Computed values

formula, case, functional, remark, ⁷¹Ga QCC (C_Q) [MHz], EFG asymmetry parameter η
amorphous In-Ga-Zn-O (In:Ga:Zn = 2:3:1), "Ga atom (neighbours O at 1.82, 1.83 and 1.86 Å; H at 1.64 Å; nearest metal Ga at 3.01 Å; 1.64 Å from the defect) at an O vacancy holding two H (charge +2; as one H on metal and a hydroxyl; the missing O was bonded to 1 In and 2 Ga; nearest metals Ga at 1.9 Å, In at 1.9 Å, Ga at 3.1 Å, Ga at 3.2 Å and Ga at 3.6 Å)", HSE06 on r2SCAN geometries, such values missed their lab check; a learned potential made the glass; includes a lasting rearrangement of the glass, 12.2, 0.27
amorphous InGaO_x (In/Ga = 1/5), "Ga atom (with a share of the trapped electrons; neighbours O at 1.93, 1.98, 2.03 and 2.31 Å; nearest metal In at 2.86 Å; 1.43 Å from the defect) at an O vacancy (charge 0; the missing O was bonded to 1 In and 2 Ga; nearest metals Ga at 1.4 Å, In at 1.7 Å, Ga at 2.6 Å, Ga at 3.5 Å and Ga at 3.5 Å)", LAK on r2SCAN geometries, such values missed their lab check; a learned potential made the glass; includes a lasting rearrangement of the glass, -25.2, 0.45